First-principles data

r²SCAN run on Ge2TeS (space group P21/m), (100) surface finished: VBM depth below vacuum = 4.69 eV
r²SCAN run on zinc-blende BP (110) surface (space group #216) finished: VBM depth below vacuum = 5.68 eV
r2SCAN+rVV10 run on olivine-type Cd2GeO4 (space group Pnma), (100) surface finished: VBM depth below vacuum = 6.16 eV
r²SCAN run on Mg₃Nb₂O₈ (010) surface (space group #12) finished: VBM depth below vacuum = 6.57 eV
r2SCAN+rVV10 run on CdGeN2 (space group Pna21), (100) surface finished: VBM depth below vacuum = 5.41 eV
r²SCAN run on LiTbO₂ (011) surface (space group #62) (remark: 4f levels left out) finished: VBM depth below vacuum = 5.26 eV
r²SCAN run on Ca₂MnO₄ (001) surface (space group #139) finished: VBM depth below vacuum = 4.49 eV
r²SCAN run on α-MnSe (space group Fm-3m), (100) surface finished: VBM depth below vacuum = 4.87 eV
r²SCAN run on BaZn(CO3)2 (space group R-3), (10-14) surface finished: VBM depth below vacuum = 6.18 eV
r2SCAN+U run on ZnNiGeO₄ (001) surface (space group #91) finished: VBM depth below vacuum = 5.93 eV
r²SCAN run on Ca₂MgWO₆ (010) surface (space group #14) finished: VBM depth below vacuum = 6.61 eV
r²SCAN run on K₄Hf₅O₁₂ (10-11) surface (space group #164) finished: VBM depth below vacuum = 4.86 eV
r²SCAN run on corundum-type Mg₄Nb₂O₉ (0001) surface finished: VBM depth below vacuum = 5.70 eV
r²SCAN run on Ca₂PbO₄ (111) surface (space group #55) finished: VBM depth below vacuum = 5.35 eV
r²SCAN run on La₂ReO₅ (211) surface (space group #87) finished: VBM depth below vacuum = 4.75 eV
r²SCAN run on CuCdAlS₃ (010) surface (space group #8) finished: VBM depth below vacuum = 5.39 eV
r²SCAN run on La₂InO₂ (103) surface (space group #139) finished: VBM depth below vacuum = 2.92 eV
r²SCAN run on Sr₄SnN₄ (001) surface (space group #14) finished: VBM depth below vacuum = 2.18 eV
r2SCAN+rVV10 run on PbIn₂Te₄ (011) surface (space group #66) finished: VBM depth below vacuum = 5.95 eV
r2SCAN+rVV10 run on Sb(N₃)Cl₄ (100) surface (space group #14) finished: VBM depth below vacuum = 8.03 eV
r2SCAN+rVV10 run on CsPbPS₄ (100) surface (space group #62) finished: VBM depth below vacuum = 4.10 eV
r²SCAN run on MgC₄N₂H₄Cl₂ (010) surface (space group #65) finished: VBM depth below vacuum = 7.10 eV
r2SCAN+rVV10 run on BaS₂ (10-1) surface (space group #15) finished: VBM depth below vacuum = 5.01 eV
r²SCAN run on Ag₂HgSiO₄ (010) surface (space group #42) finished: VBM depth below vacuum = 6.16 eV
r²SCAN run on ScSbS₃ (001) surface (space group #11) finished: VBM depth below vacuum = 5.83 eV
r²SCAN run on Ag₂ZnGeTeS₃ (010) surface (space group #8) finished: VBM depth below vacuum = 5.91 eV
r2SCAN+rVV10 run on BeCdGe₂P₄ (100) surface (space group #82) finished: VBM depth below vacuum = 5.27 eV
r²SCAN run on ordered Hg₀.₅Zn₀.₅Se₀.₅S₀.₅ (11-20) surface (space group #160) finished: VBM depth below vacuum = 5.88 eV
r²SCAN run on Cu₂CdSiTe₂S₂ (100) surface (space group #5) finished: VBM depth below vacuum = 4.89 eV
r²SCAN run on Li₅NbO₅ (11-1) surface (space group #12) finished: VBM depth below vacuum = 5.70 eV
r2SCAN+rVV10 run on Ba₃BiN (10-10) surface (space group #194) finished: VBM depth below vacuum = 3.30 eV
r²SCAN run on YAs₅O₁₄ (001) surface (space group #62) finished: VBM depth below vacuum = 8.05 eV